First-principles data

Task: estimate the RPBE ΔSCF on r2SCAN+rVV10 geometries result for a surface Cu atom (bonded to H and 9 Cu, and to Si of the adsorbate; level with the adsorbate-free surface's top heavy atom; one of 2 alike) beside intact adsorbed SiH3(NMe2) on bare Cu(111) (coverage 1.14 per nm²) (remark: its lab check passed, but had no case like this).
Answer: BE(Cu 2p3/2) relative to the Fermi edge with single-line experimental calibration 933.37 eV and XPS chemical shift of Cu 2p3/2 from the substrate component 0.56 eV

Q: What does r2SCAN ΔSCF on r2SCAN+rVV10 geometries give for a surface Cu atom (bonded to O, and to Cl of the adsorbate; 0.6 Å below the adsorbate-free surface's top heavy atom) beside intact adsorbed SiMe3Cl on clean (111)-oriented Cu$_{2}$O surface (coverage = 0.81/nm2) (remark: its lab check passed, but had no case like this; another termination may be more stable; the surface is metastable, as it has a lower form; includes a rearrangement of the slab; its calibration, in a metal, may not carry over; at best metastable, as a reacted form is lower; less sure for a transition metal in a compound)?
A: The Cu 2p3/2 BE (vs. E$_{vac}$ of the adsorbate-free surface, one-point calibration to experiment) is 937.75 eV.